| compound | space group | functional | computed energy band gap [eV] |
|---|---|---|---|
| La4Au6CuAgAl8 | I-42m | HSEsol | 0.0 |